DFT results

Compound & Symmetry & Theory & Remark & Result & experimental value \\
\hline
BaGaPO & P3m1 & r²SCAN & - & n(Ba 5p) per atom summed over filled states 5.9; occupied Ba 5p band center relative to the valence band maximum -11.88 eV; n(Ga 4s) per atom summed over filled states 0.9; occupied Ga 4s band center relative to the valence band maximum -6.28 eV; n(Ga 4p) per atom summed over filled states 1.6; occupied Ga 4p band center relative to the valence band maximum -3.89 eV & - \\
C2H8CuMoN2O4 & P21/c & r²SCAN+rVV10 & - & electric field gradient V$_{zz}$ at Cu -11.1 ×10²¹ V/m²; η of the EFG at Cu 0.12; magnitude of the Cu quadrupole coupling constant 59.1 MHz; highest-frequency Cu NQR line 29.6 MHz; electric field gradient V$_{zz}$ at Mo 3.38 ×10²¹ V/m²; η of the EFG at Mo 0.81 & - \\
LaPd$_2$ZnAl & P4/nmm & r²SCAN & - & unscreened plasma energy of the conduction electrons 4.64 eV; lowest unscreened intraband plasma energy over electric-field directions 3.57 eV; lowest plasmon frequency 11.71 eV; plasmonic FOM (−Re ε/Im ε) at 633 nm 0.45; percentage of solar radiation absorbed by an opaque slab 33 %; VLT (10 nm film) 34 % & - \\
Cd$_2$Zn$_2$TeSe$_3$ & C2 & r²SCAN+rVV10 & - & elastic constant C$_{11}$ 81.1 GPa; elastic constant C$_{12}$ 48.2 GPa; elastic constant C$_{13}$ 37.9 GPa; elastic constant C$_{22}$ 74.0 GPa; elastic constant C$_{23}$ 49.4 GPa; elastic constant C$_{33}$ 85.0 GPa & - \\
Ca$_5$MnPb$_3$ & P6$_3$/mcm & r²SCAN & - & volume per atom 29.4 Å³ per atom & - \\
MgIr$_2$Al$_2$ & P4/mbm & r²SCAN & - & n(Ir 5d) per atom summed over filled states 8.3; occupied Ir 5d band centre relative to E$_F$ -3.00 eV; n(Al 3p) per atom summed over filled states 2.3; occupied Al 3p band centre relative to E$_F$ -4.38 eV & - \\
Mg$_3$P$_2$ & P4$_2$/nmc & HSE & - & computed electronic band gap 2.11 eV & Mg3P2 (Ia-3): band gap = 1.6 eV (approximate value) \\
Na3Cr2TiS6 & C2/m & r²SCAN & - & E_above_hull 17 meV/atom; atomization energy per atom 4.08 eV atom⁻¹; crystal density 3.16 g/cc & - \\
MnFe$_4$Pd$_{15}$ & P4/mmm & r²SCAN & - & site-projected magnetic moment of Mn 4.14 μ_B & - \\
RbMgIn$_2$Cl$_5$ & Immm & r²SCAN + spin-orbit coupling & - & spin-splitting energy ΔE (VB) 0.00 meV; valence-band spin-splitting coefficient α 0.00 eV Å; spin splitting Δ$_{CB}$ 0.00 meV; conduction band spin splitting parameter α$_c$ 0.00 eV Å & - \\
LaY$_4$Te$_5$ & Immm & r²SCAN+rVV10 & - & n(Te 5p) per atom summed over filled states 4.5; occupied Te 5p band centre relative to E$_F$ -4.55 eV & - \\
Mn3IrSi & P213 & r²SCAN & - & log-log slope of magnetic moment versus volume 0.71; bulk modulus B 145 GPa & - \\
Cs$_2$Ca$_2$InCl$_7$ & I4/mmm & HSE & - & computed minimum direct energy gap 5.37 eV; computed electronic band gap E$_g$ with SOC included 5.25 eV & - \\
V$_3$WFe$_2$ & Cmmm & r²SCAN & metallic, and in good metals electrons carry most of the heat & bulk/shear modulus ratio 1.69; speed of longitudinal sound waves 5.54 km s⁻¹; v$_t$ 3.18 km s⁻¹; average sound speed v$_{avg}$ 3.54 km s⁻¹; Debye temperature (Θ$_D$) 445 K; glass limit of κ$_{lat}$ 1.2 W m-1 K-1 & - \\
C$_{12}$H$_{11}$Cl$_2$MnN$_5$O & Cc & r²SCAN+rVV10 & - & N–H nearest-neighbor distance 1.02 Å; C–H nearest-neighbor distance 1.08 Å; C–O nearest-neighbor distance 1.24 Å; C–N nearest-neighbor distance 1.29 Å; minimum C–C interatomic distance 1.38 Å; Mn–O nearest-neighbor distance 2.15 Å & - \\
LaPaN$_2$Te & I4mm & r²SCAN & - & electron density-of-states effective mass 1.9 m₀; effective density of states at the conduction band edge at 300 K 6.6e+19 cm⁻³; ΔE to next CB 0.15 eV; m$_h$ 0.50 m₀; m*$_{DOS}$,h 2.7 m₀; valence-band effective DOS at 300 K 1.1e+20 cm⁻³ & - \\